Calculated properties

When the (001) surface of AcHg2O in P4/nmm is calculated with r²SCAN, the work function is 3.62 eV.
When BaCr2O4 in Pmmn, No. 59 is calculated with HSE06, the free path beyond which half of the heat is carried at 300 K by the Boltzmann equation in HSE06 is 24.8 nm and the share of the heat-carrying phonons' scattering that is by four-phonon collisions at 300 K by the Boltzmann equation in HSE06 is 3.3 %.